Simulation summary

## zinc-blende boron monophosphide, N interstitial (N$_{\mathrm{i}}$), 1E20 defects/cc, defect charge -1, free-carrier scattering off
r2SCAN + T-matrix and Boltzmann transport results
remark: this method missed its lab check on dopants that give free carriers; rough, as an atom is too loosely held to be harmonic
average inverse phonon lifetime due to defects at 1.5 THz: 0.052 ns⁻¹
average inverse phonon lifetime due to defects at 2 THz: 49 ns⁻¹
average inverse phonon lifetime due to defects at 3 THz: 0.81 ns⁻¹
average inverse phonon lifetime due to defects at 4 THz: 2.3 ns⁻¹
average inverse phonon lifetime due to defects at 6 THz: 52 ns⁻¹
average inverse phonon lifetime due to defects at 8 THz: 80 ns⁻¹

## α-Ga2O3 [R-3c], La on Ga's site, neutral, La relaxed off the site, 1e20 defects/cm³
PBEsol (partly with r2SCAN force constants) + T-matrix and Boltzmann transport results
remark: the same calculation in r2SCAN missed its lab check; the change in the bonds probably reaches beyond the atoms calculated
average inverse phonon lifetime due to defects at 1.5 THz: 1.8 ns⁻¹
average inverse phonon lifetime due to defects at 2 THz: 10 ns⁻¹
average inverse phonon lifetime due to defects at 3 THz: 110 ns⁻¹
average inverse phonon lifetime due to defects at 4 THz: 89 ns⁻¹
average inverse phonon lifetime due to defects at 6 THz: 85 ns⁻¹
average inverse phonon lifetime due to defects at 8 THz: 160 ns⁻¹

## IGZO (ZnInGaO$_4$) [R3m], Ag at the Ga position (Ag$_{\mathrm{Ga}}$), modeled as ordered, uncharged defects at 1E20/cm³
r2SCAN + T-matrix and Boltzmann transport results
remark: this method missed its lab check; the real, disordered material conducts heat much less well
average inverse phonon lifetime due to defects at 0.5 THz: 0.025 ns⁻¹
average inverse phonon lifetime due to defects at 1 THz: 0.43 ns⁻¹
average inverse phonon lifetime due to defects at 1.5 THz: 3.4 ns⁻¹
average inverse phonon lifetime due to defects at 2 THz: 46 ns⁻¹
average inverse phonon lifetime due to defects at 3 THz: 61 ns⁻¹
average inverse phonon lifetime due to defects at 4 THz: 62 ns⁻¹

## bixbyite In2O3 [Ia-3], Co on In's site, S6-symmetric In site, charge +1, 1 unpaired electron, no free-carrier scattering, 1e20 defects/cm³
r2SCAN + T-matrix and Boltzmann transport results
remark: this method missed its lab check on dopants that give free carriers; the defect's scattering is probably a little low; leaves out scattering by the defect's spin or reorientation; the change in the bonds probably reaches beyond the atoms calculated
average inverse phonon lifetime due to defects at 0.5 THz: 0.012 ns⁻¹
average inverse phonon lifetime due to defects at 1 THz: 0.18 ns⁻¹
average inverse phonon lifetime due to defects at 1.5 THz: 0.89 ns⁻¹
average inverse phonon lifetime due to defects at 2 THz: 3.0 ns⁻¹
average inverse phonon lifetime due to defects at 3 THz: 28 ns⁻¹
average inverse phonon lifetime due to defects at 4 THz: 50 ns⁻¹

## monoclinic HfO2 [P21/c], As on O's site, threefold O site, charge +5, As relaxed off the site, like an interstitial beside a vacancy, no free-carrier scattering, 1e20 defects/cm³
r2SCAN + T-matrix and Boltzmann transport results
remark: this method missed its lab check on dopants that give free carriers; the defect's scattering is probably a little low; the host's anharmonic force constants fit less well than usual
average inverse phonon lifetime due to defects at 1.5 THz: 27 ns⁻¹
average inverse phonon lifetime due to defects at 2 THz: 99 ns⁻¹
average inverse phonon lifetime due to defects at 3 THz: 140 ns⁻¹
average inverse phonon lifetime due to defects at 4 THz: 160 ns⁻¹
average inverse phonon lifetime due to defects at 6 THz: 190 ns⁻¹
average inverse phonon lifetime due to defects at 8 THz: 200 ns⁻¹

## sapphire (aluminum(III) oxide), N interstitial (N$_{\mathrm{i}}$), 1E20 defects/cc, defect charge +3, free-carrier scattering off
r2SCAN + T-matrix and Boltzmann transport results
remark: this method missed its lab check on dopants that give free carriers; the defect's scattering is probably a little low
average inverse phonon lifetime due to defects at 2 THz: 1.6 ns⁻¹
average inverse phonon lifetime due to defects at 3 THz: 9.3 ns⁻¹
average inverse phonon lifetime due to defects at 4 THz: 37 ns⁻¹
average inverse phonon lifetime due to defects at 6 THz: 290 ns⁻¹
average inverse phonon lifetime due to defects at 8 THz: 270 ns⁻¹
average inverse phonon lifetime due to defects at 12 THz: 250 ns⁻¹

## indium monophosphide (InP), B at the P position (B$_{\mathrm{P}}$), 1×10^20 uncharged defects per cm³, each with 2 unpaired electrons
r2SCAN + T-matrix and Boltzmann transport results
remark: this method missed its lab check; leaves out scattering by the defect's spin or reorientation; rough, as its electronic state depends on the k-points; sensitive to a small gap between the defect's levels
average inverse phonon lifetime due to defects at 0.5 THz: 0.99 ns⁻¹
average inverse phonon lifetime due to defects at 1 THz: 250 ns⁻¹
average inverse phonon lifetime due to defects at 1.5 THz: 51 ns⁻¹
average inverse phonon lifetime due to defects at 2 THz: 59 ns⁻¹
average inverse phonon lifetime due to defects at 3 THz: 52 ns⁻¹